Simulation summary

We ran PBEsol ΔSCF on r²SCAN+rVV10 geometries on a Ti atom (in Br3Ti; bonded to 3 Br, and to 2 O of the surface) of the adsorbed product of the step O-H* + TiBr4 → O-TiBr3* + HBr on (001)-oriented anatase TiO2 after surface hydroxylation (4.7 × 10¹⁴ terminal OH groups/cm²) (surface coverage 0.78 nm⁻²) (remark: its lab check passed, but had no case like this; the real surface's full reconstruction is left out; the product may have lower forms; less sure for a transition metal in a compound) and found that its Ti 2p3/2 BE shift from the substrate signal is -0.43 eV.